tungsten diselenide [P6_3mc]
functional: r2SCAN and r2SCAN+rVV10
remark: signs depend on the cell's orientation
linear EO (Pockels) coefficient r33: -0.62 pm/V
linear EO (Pockels) coefficient r51: -0.07 pm/V
linear EO (Pockels) coefficient r13: -0.03 pm/V

sodium indate [R-3m]
functional: r2SCAN
vibrational frequency with the highest IR intensity: 330 cm⁻¹
IIR of the strongest band: 1471 km/mol
sum of infrared (IR) band intensities: 1914 km/mol
maximum polar LO phonon wavenumber: 552 cm⁻¹

B1 Fe3 O6 [Pnma]
functional: r2SCAN+U
√⟨u²⟩ per Cartesian component for Fe at 298 K: 0.064 Å
√⟨u²⟩ per Cartesian component for B at 298 K: 0.064 Å
√⟨u²⟩ per Cartesian component for O at 298 K: 0.069 Å

Ba2 Li1 N4 Re1 [P2_1/m], p-type transport
functional: r2SCAN + SOC
peak relaxation-time-normalized power factor at room temperature: 11 ×10¹⁰ W/(m K² s)
peak relaxation-time-normalized power factor at 600 K: 15 ×10¹⁰ W/(m K² s)
peak relaxation-time-normalized power factor at 900 K: 16 ×10¹⁰ W/(m K² s)

Sn5TeSe4 [C2/m], holes
functional: r2SCAN + SOC
remark: The undoped crystal's own electrons and holes change the coefficient by 10 μV/K or more up to 10¹⁸ per cm³ at 300 K, up to 10¹⁹ at 600 K and up to 10²⁰ at 900 K, and the second set's often at heavier doping and lower temperature too. Those values, of which some even have their sign reversed, hang on the gap, and on giving electrons and holes the same relaxation time. r2SCAN usually makes a gap too narrow. HSE06 gives these bands a gap of 0.14 eV
Seebeck coefficient (1e+18 cm⁻³ doping, 900 K): 4 uV/K
Seebeck coefficient (1e+19 cm⁻³ doping, 900 K): 34 uV/K
Seebeck coefficient (1e+20 cm⁻³ doping, 900 K): 163 uV/K
Seebeck coefficient (1e+21 cm⁻³ doping, 900 K): 91 uV/K

O8 Ru1 Sr4 Ti1 [Cmmm]
functional: PBEsol+U
static k value: 28.9

B2 Ca1 Li4 O6 [Pnnm]
functional: r2SCAN
average vibrational frequency of the lithium atoms: 417 cm⁻¹
average vibrational frequency of the calcium atoms: 231 cm⁻¹
average vibrational frequency of the boron atoms: 899 cm⁻¹
average vibrational frequency of the oxygen atoms: 476 cm⁻¹

Co1 Ga5 Lu1 [P4/mmm]
functional: r2SCAN
√⟨u²⟩ per Cartesian component for Lu at 0 K: 0.030 Å
√⟨u²⟩ per Cartesian component for Co at 0 K: 0.040 Å
√⟨u²⟩ per Cartesian component for Ga at 0 K: 0.043 Å